{"compound": "a free-standing (010) film of 6 cation layers cut from monoclinic (P21/c) HfO2", "system": "with 2 H2O taken up on each face per 26 Å² cell", "method": "r2SCAN+rVV10", "remark": "not checked against measurements", "bulk-referenced out-of-plane strain between cation planes 1 and 2 (labeled from the surface, two-face average) [%]": 0.2, "bulk-referenced out-of-plane strain between cation planes 2 and 3 (labeled from the surface, two-face average) [%]": 0.1, "bulk-referenced out-of-plane strain between cation planes 3 and 4 (labeled from the surface, two-face average) [%]": 0.0}